DFT results

We ran LDA on Sb$_{8}$Se$_{5}$S$_{7}$ (space group Pm) and found that its electron effective mass is 0.34 m0.
When a two-dimensional (2D) nanosheet of Ge$_{2}$SSe (space group Pmc2$_{1}$) (N = 2 layers) is calculated with rev-vdW-DF2 (remark: doubtful), the electron effective mass is 1.69 m0.